Calculated properties

CaY₅Se₆(001) (space group C2/m, No. 12), outermost layer 3 Se, subsurface 3 Y by r2SCAN → vacuum work function 4.99 eV
Sr6SeS5 (space group C2/m), N on Se's site by HSE06 → transition level ε(+/0) measured from the VBM 0.81 eV, donor ionization energy (+/0) 2.55 eV, acceptor ionization energy (0/-) 1.78 eV, transition level ε(0/-) measured down from the CBM 1.58 eV
CaSn(010) (space group Cmcm, No. 63), outermost layer Ca, subsurface Sn by r2SCAN → vacuum work function 2.42 eV
YPd₂GeSi(101) (space group I4mm, No. 107), outermost layer Pd, subsurface Ge by r2SCAN → vacuum work function 4.82 eV